compound  symmetry  functional  intensity reflection coefficient at 450 nm [%]  intensity reflection coefficient at 550 nm [%]  intensity reflection coefficient at 633 nm [%]  intensity reflection coefficient at 650 nm [%]
IrPd2Ga2  Cmmm  r2SCAN meta-GGA  41  47  51  52
ScCu2Zn10  Fmmm  r2SCAN meta-GGA  59  56  59  61
La3Au2In3  P-62m  r2SCAN meta-GGA  46  56  62  62
W2GaSi3  P4mm  r2SCAN meta-GGA  47  45  40  39
La2GaAs  Cmcm  r2SCAN+rVV10  38  41  40  40
Mg2Zn  P-62m  r2SCAN meta-GGA  86  86  85  85
LaMgCu2Ge2  P-3m1  r2SCAN meta-GGA  45  44  46  47
Ba5O4  I4/m  r2SCAN+rVV10  13  11  22  25
Fe3Al4  I4/mmm  r2SCAN meta-GGA  51  49  51  51
Sc2Re3Al  P63/mmc  r2SCAN meta-GGA  56  59  56  56
ZrTiCoPd  P4mm  r2SCAN meta-GGA  48  48  54  54
Nb2Co2Zn  P4/mbm  r2SCAN meta-GGA  58  56  56  56
RhPt3Sb8  R-3  r2SCAN meta-GGA  58  57  55  55
eta-Ti3N2  R-3m  r2SCAN meta-GGA  51  58  58  57
La2ScIn  I4/mmm  r2SCAN meta-GGA  63  63  63  63
CaAg2Si2  P4/nmm  r2SCAN meta-GGA  38  52  67  68
Hf6SnSb2  P-62m  r2SCAN meta-GGA  41  61  62  63
CaPd6Au2  P42/mnm  r2SCAN meta-GGA  50  55  58  58
MnNiPd2  P4/mmm  r2SCAN meta-GGA  61  57  53  52
Pd3Pt2Au  P4/mmm  r2SCAN meta-GGA  66  70  74  74
La2HfZrPt2  Ibam  r2SCAN meta-GGA  49  50  53  53
fluorite-type LuH2  Fm-3m  r2SCAN meta-GGA  29  15  2  1
BaMg2  Fd-3m  r2SCAN meta-GGA  55  62  70  71
La3Mg2Ni4  C2/m  r2SCAN meta-GGA  55  56  58  58
HfIrPdZn  I-4m2  r2SCAN meta-GGA  50  48  54  56
AgSn2SbTe4  P2/m  r2SCAN+rVV10  66  61  67  68
La2Ir4AlSn3  P-4m2  r2SCAN meta-GGA  48  50  49  49
TiNi5P  P4/mmm  r2SCAN meta-GGA  60  61  61  62
ordered YSe0.5S0.5  R-3m  r2SCAN meta-GGA  34  62  71  72
BaGa2Bi2  I4/mmm  r2SCAN+rVV10  59  55  47  45
BaNi2As4  Immm  r2SCAN meta-GGA  44  46  53  53
Y2CuGa2  P4/mbm  r2SCAN meta-GGA  44  46  55  56